1. PtSeO3 (space group P21/m): r2SCAN+rVV10 field gradient Vzz (Se) -36.3 ×10²¹ V/m², field gradient's asymmetry (Se) 0.09